First-principles data

formula; symmetry; functional; formation energy [eV/atom]
Rb2CuMnF6; I4/mmm; r2SCAN+U; -2.69